First-principles data

Q: What does a collision-limit estimate on CCSD(T)//PBE0-D3(BJ) give for the gas-phase reaction Bi(nPr)3 → Bi(nPr)2 + nPr (remark: not checked against measurements)?
A: The common logarithm of an upper bound on the high-pressure-limit rate constant in s⁻¹ at 200 °C is -2.3, the common logarithm of an upper bound on the high-pressure-limit rate constant in s⁻¹ at 300 °C is 1.8 and the common logarithm of an upper bound on the high-pressure-limit rate constant in s⁻¹ at 400 °C is 4.6.

Q: What does a collision-limit estimate on CCSD(T)//PBE0-D3(BJ) give for the gas-phase reaction [ZnCl(SH)]2 → 2 ZnCl(SH) (remark: not checked against measurements)?
A: The common logarithm of an upper bound on the high-pressure-limit rate constant in s⁻¹ at 200 °C is 7.6, the common logarithm of an upper bound on the high-pressure-limit rate constant in s⁻¹ at 300 °C is 9.5 and the common logarithm of an upper bound on the high-pressure-limit rate constant in s⁻¹ at 400 °C is 10.8.

Q: What does a collision-limit estimate on CCSD(T)//PBE0-D3(BJ) give for the gas-phase reaction Sc(OiPr)3 → Sc(OiPr)2 + OiPr (remark: not checked against measurements)?
A: The common logarithm of an upper bound on the high-pressure-limit rate constant in s⁻¹ at 200 °C is -36.0, the common logarithm of an upper bound on the high-pressure-limit rate constant in s⁻¹ at 300 °C is -26.4 and the common logarithm of an upper bound on the high-pressure-limit rate constant in s⁻¹ at 400 °C is -19.7.

Q: What does a collision-limit estimate on PBE0-D3(BJ) give for the gas-phase reaction ReCp(CO)2(CNMe) → ReCp(CO)(CNMe) + CO (CNMe: methyl isocyanide) (remark: not checked against measurements; a ground state's spin is unsure)?
A: The common logarithm of an upper bound on the high-pressure-limit rate constant in s⁻¹ at 200 °C is -16.3, the common logarithm of an upper bound on the high-pressure-limit rate constant in s⁻¹ at 300 °C is -10.3 and the common logarithm of an upper bound on the high-pressure-limit rate constant in s⁻¹ at 400 °C is -6.2.